Calculated properties

Crystal  Symmetry  System  Method  Remark  Result
orthorhombic CaMgLa2O5  #71  -  PBEsol+D3  doubtful  hole effective mass (harmonic mean over directions) 1.311 m_0
monoclinic Ag2SbGaTe4  #5  -  DFT-HSE06  doubtful  average electron effective mass 0.36 m_0
CdIrLi2  I4/mmm  -  DFT-PBEsol  -  theoretical energy band gap 0.0 eV
rhombohedral InGa3BAs5  #160  8 GPa  DFT-PBEsol  -  volume 20 A^3/atom